crystal & system & theory & remark & passivation reaction energy (negative if exothermic) exchanging atoms with graphite and H2 molecules (Fermi level at mid-gap of Si) [eV] & CH$_{4}$ passivation energy E$_{pass}$ with 1/2 H$_{2}$ evolved (E$_{F}$ = E$_{v}$ + E$_{g}$/2 of Si, exothermic if negative) [eV] \\
\hline
Si dangling bond (backed by three O) with added CH3 near the interface of SiO2 on Si(001) & 3.1 Å from interface 1 on the amorphous SiO$_{2}$ side & r²SCAN & one site in one model; the site was built around H, so may be tight; a lower structure may be missing; not checked against measurements & -3.07 & -1.83 \\